With r²SCAN+rVV10, we obtain for Ta₄AsSe [Pmma, no. 51] a computed bandgap of 0.00 eV.
Calculations on Hf2MoAl3 [R-3m] with r²SCAN yield an intrinsic resistivity at 300 K of 35.3 uOhm cm.
Calculations on Mo3NH3 [P-3m1] with r²SCAN yield a heat of formation of -0.04 eV atom⁻¹.
With r²SCAN, we obtain for a (011̄8)-oriented surface of NaHfTi₂N₄ [R3̄m, no. 166] a specific surface energy of 1.10 J m⁻².
With r²SCAN, we obtain for Co₃RuPd₂ [P4mm, no. 99] a heat of formation of 0.07 eV atom⁻¹.
Calculations on Ba₄Pd₂HfO₈ [Cmmm, no. 65] with HSE yield a computed bandgap of 1.85 eV.
Calculations on NdSI [P4/nmm] with r²SCAN+rVV10 yield a volume of 29.4 A^3/atom.
As measured, MoC (phase not stated) has a formation enthalpy of -8.368 kJ/mol (298 K). Calculations on molybdenum monocarbide (MoC) [Fmmm, no. 69] (NM calculation) with r²SCAN yield a heat of formation of 0.10 eV atom⁻¹.